Computed values

| compound | case | functional | remark | vertical level above valence band of monolayer WS2 (charge 0 to -1) [eV] | reorganization energy in the final charge state, q = 0 → -1 [eV] | configuration coordinate displacement ΔQ for the 0/-1 transition [amu^½ Å] |
|---|---|---|---|---|---|---|
| an O dangling bond (backed by three Hf) near the interface of amorphous HfO2 on monolayer WS2 | 1.5 Å into the amorphous HfO2 from interface 2 | HSE06+D3(BJ) | one site in one model; one charge is only metastable; this method missed its lab check | 1.66 | 1.73 | 6.2 |